GGA-PBEsol run on tetragonal Ga₂InP₂As in I4̄m2, at 1.5 GPa (remark: without LO-TO splitting) finished: maximum zone-center phonon frequency (no LO-TO splitting) = 355 cm^-1
HSEsol run on IrPt in Pmma (remark: without LO-TO splitting) finished: maximum zone-center phonon frequency (no LO-TO splitting) = 198 cm^-1
PET-OMAD-S+D3(BJ) (machine-learned potential) run on orthorhombic Al₂SSe₂ in Imm2 (remark: without LO-TO splitting) finished: maximum zone-center phonon frequency (no LO-TO splitting) = 488 cm^-1
PET-MAD-S 1.6+D3(BJ) (machine-learned potential) run on MgSnF6 in Fm-3m (remark: without LO-TO splitting) finished: maximum zone-center phonon frequency (no LO-TO splitting) = 669 cm^-1
GGA-PBEsol run on tetragonal CuAg₂SbTe₄ in I4̄2m, +2% uniaxial strain along [100] (remark: without LO-TO splitting) finished: maximum zone-center phonon frequency (no LO-TO splitting) = 176 cm^-1
GGA-PBEsol run on trigonal Al₃AgIrMo₃ in P3m1 (remark: without LO-TO splitting) finished: maximum zone-center phonon frequency (no LO-TO splitting) = 341 cm^-1
r²SCAN run on rhombohedral ZnLaPO in R3̄m, -4.5% uniaxial strain along [11-20] (remark: without LO-TO splitting) finished: maximum zone-center phonon frequency (no LO-TO splitting) = 409 cm^-1
r²SCAN run on α-FeSi₂, +2% uniaxial strain along [001], other dimensions held (remark: without LO-TO splitting) finished: maximum zone-center phonon frequency (no LO-TO splitting) = 519 cm^-1
r²SCAN run on tetragonal AlCu₂Pd in P4/mmm (remark: without LO-TO splitting) finished: maximum zone-center phonon frequency (no LO-TO splitting) = 281 cm^-1
HISS run on tetragonal Ag₂Ti in P4/nmm (remark: without LO-TO splitting) finished: maximum zone-center phonon frequency (no LO-TO splitting) = 321 cm^-1
r2SCAN+D3(BJ) run on Hg2Ga2Se3Te in R3m, on the lattice of In2Ga2Se3Te (remark: without LO-TO splitting) finished: maximum zone-center phonon frequency (no LO-TO splitting) = 286 cm^-1
r²SCAN run on monoclinic ordered PbS₀.₅Se₀.₅ in C2/m, -3% biaxial strain in the (001) plane (remark: without LO-TO splitting) finished: maximum zone-center phonon frequency (no LO-TO splitting) = 220 cm^-1
PET-MAD-S 1.6 (machine-learned potential) run on In2Al2AsSb3 in R3m (remark: without LO-TO splitting) finished: maximum zone-center phonon frequency (no LO-TO splitting) = 352 cm^-1
rigid-ion Morse (force field) run on rhombohedral SnNiO₃ in R3̄, -1.5% uniaxial strain along [11-20] (remark: without LO-TO splitting) finished: maximum zone-center phonon frequency (no LO-TO splitting) = 764 cm^-1
GGA-PBEsol run on trigonal AlGa₂NAs₂ in P3m1, on the lattice of In2AlNAs2 (remark: without LO-TO splitting) finished: maximum zone-center phonon frequency (no LO-TO splitting) = 509 cm^-1
GGA-PBEsol run on CaMgTe2 in Cmcm (remark: without LO-TO splitting) finished: maximum zone-center phonon frequency (no LO-TO splitting) = 268 cm^-1
GGA-PBEsol run on monoclinic PbSnRh₁₀ in C2/m, +2% uniaxial strain along [100], other dimensions held (remark: without LO-TO splitting) finished: maximum zone-center phonon frequency (no LO-TO splitting) = 219 cm^-1
r²SCAN run on tetragonal Ta₂ZrWGe₂ in I4mm (remark: without LO-TO splitting) finished: maximum zone-center phonon frequency (no LO-TO splitting) = 280 cm^-1
GGA-PBEsol run on rhombohedral Mn₃BeO₆ in R3 (remark: without LO-TO splitting) finished: maximum zone-center phonon frequency (no LO-TO splitting) = 855 cm^-1
PET-OMAD-S (machine-learned potential) run on rhombohedral Zn₂Hg₂CdTe₅ in R3m (remark: without LO-TO splitting) finished: maximum zone-center phonon frequency (no LO-TO splitting) = 184 cm^-1
DFT-LDA run on monoclinic ScBrI₂ in C2/m, at 6 GPa (remark: without LO-TO splitting) finished: maximum zone-center phonon frequency (no LO-TO splitting) = 303 cm^-1
r²SCAN run on hexagonal AuCaAs in P6₃mc (remark: doubtful; without LO-TO splitting) finished: maximum zone-center phonon frequency (no LO-TO splitting) = 224 cm^-1
GGA-PBEsol run on rhombohedral HfSiCSn in R3m (remark: without LO-TO splitting) finished: maximum zone-center phonon frequency (no LO-TO splitting) = 854 cm^-1
rVV10 run on trigonal PtZrS₃Te in P3m1, on the lattice of ZrHfS3Te (remark: without LO-TO splitting) finished: maximum zone-center phonon frequency (no LO-TO splitting) = 303 cm^-1